crystal & space group & case & theory & remark & result & experimental value \\
\hline
copper gallium tungsten oxide (CuGaW2O8) & C2/c & - & LDA & doubtful: it includes the strain energy of another functional's geometry & formation energy -2.2 eV/atom & - \\
K & Im-3m & - & PBEsol & - & electronic DOS in a window of about ±0.4 eV centered on the Fermi energy 0.774 states/eV per atom & - \\
Si2GeO6 & C2 & - & PBE & - & ρ_calc 3.045 g/cm³; mean nearest-neighbour distance 1.645 Å; cell parameter a 8.803 Å; unit-cell parameter b 4.998 Å; unit-cell edge length c 5.572 Å; β angle of the conventional unit cell 90.66 ° & - \\
ordered W0.5Mo0.5Si2 & P21/m & - & PBEsol & - & electronic DOS in a window of about ±0.4 eV centered on the Fermi energy 0.123 states/eV per atom & - \\
ordered Ni2Ge0.5Si0.5 & Pmn21 & (100) surface plane, film thickness 5.6 Å & LDA & - & theoretical energy band gap 0.0 eV & - \\
MoSeTe & P63mc & - & LDA & - & effective mass of electrons 0.47 m₀ & - \\
ordered Hf0.5Zr0.25Ti0.25S2 & - & neutral S monovacancy (V_S) (next to 1 Hf and 2 Ti) in a sheet, 36-atom host supercell & PBEsol & doubtful: the moment doesn't fit the electron count, so bands are partly filled on this k-mesh & total spin moment per cell 1.117 μB; maximum atom-resolved spin moment 0.376 μB & - \\
ordered Sn0.25Ge0.75S0.375Se0.625 & Pm & two-dimensional structure, layer number N = 1 & HSE06@PBE & - & theoretical minimum direct band gap 1.691 eV & - \\
InGa2AlO6 & Cm & - & WC & - & theoretical largest gap near EF 1.773 eV; theoretical HOMO-LUMO gap 1.773 eV & - \\
ordered In0.4Ga0.6P & R3m & substitutional Hg impurity at the In site (Hg_In) (site 2 of 2), doped with 12.5% mercury & PBEsol & doubtful: the moment doesn't fit the electron count, so bands are partly filled on this k-mesh & theoretical largest gap near EF 0.591 eV; theoretical HOMO-LUMO gap 0.000 eV & In0.4Ga0.6P (alloy, F-43m): optical gap = 1.85 eV (continuous film 3-3.5 nm thick on GaP(111), made by In ion implantation and annealing, optical absorption edge extrapolation) \\
ordered Sc0.25In0.5Al0.25N & - & thin (010)-oriented layer, ~8 Å thick, indexed on the ordered crystal's axes & PBEsol & - & theoretical energy band gap 1.2 eV & - \\
D03 Fe3Co & - & (110) surface plane, film thickness 6.0 Å & PBE & - & surface energy 2.4 J/m^2 & - \\
PtPdTe2Se2 & Pm & two-dimensional structure, layer number N = 1 & optB88-vdW & - & cleaving energy 0.6 J/m^2 & - \\
LaSbTe & P4/nmm & (100) surface plane, film thickness 4.4 Å & PBE & doubtful: the gap is so narrow that the bands may be crossed or inverted & theoretical minimum direct band gap 0.231 eV & - \\
magnesium zinc oxide (Mg2ZnO3) & P-3m1 & substitutional Cu impurity at the Zn site (Cu_Zn), on 1 of 6 sublattice sites & PBEsol & - & energy of substitution 2.2 eV & - \\
ordered Sn0.5Si0.5C & P3m1 & neutral Si monovacancy (V_Si), 36-atom simulation cell, with respect to the elemental phases & optB88-vdW & doubtful: it includes the strain energy of another functional's geometry & energy of formation 6.9 eV & - \\
tetrataenite (NiFe) & - & - & PBEsol & - & electronic DOS in a window of about ±0.2 eV centered on the Fermi energy 0.645 states/eV per atom; mean Fermi velocity ⟨vF⟩ 4.574 10⁵ m/s; spin polarization near the Fermi level -28.22 %; maximum atom-resolved spin moment 2.541 μB & Fe0.5Ni0.5 (alloy, Fm-3m): ordered moment = 2.54 μB (single crystal, for Fe, 300 K, disordered, neutron scattering) \\
In-Al compound InAl5 & C2/m & - & PBEsol & - & electronic DOS in a window of about ±0.4 eV centered on the Fermi energy 0.426 states/eV per atom & - \\
scandium aluminum oxide (ScAl3O6) & R3 & - & MACE-MPA-0 (machine-learned potential) & - & formation energy -3.3 eV/atom & - \\
WMo3Se2Te6 & P3m1 & neutral Te vacancy (site 3 of 6), 36-atom cell, from the pure elements & rev-vdW-DF2 & - & energy of formation 2.6 eV & - \\
ZrOS & P213 & (001) surface, 11.3 Å film & HSE06@PBE & - & theoretical minimum direct band gap 3.171 eV & - \\
Zn-Sn-Bi compound ZnSnBi2 & R3m & (11-20) surface plane, film thickness 6.9 Å & r2SCAN & doubtful: it includes the strain energy of another functional's geometry & surface energy 0.4 J/m^2 & - \\
lithium nickel oxide (LiNiO2) & I41/amd & (001) surface plane, film thickness 8.3 Å & PBEsol & doubtful: it includes the strain energy of another functional's geometry & surface energy 1.5 J/m^2 & - \\
SnSi2O6 & C2 & - & PBEsol & - & maximum zone-centre vibrational frequency of the computational cell 1059 1/cm & - \\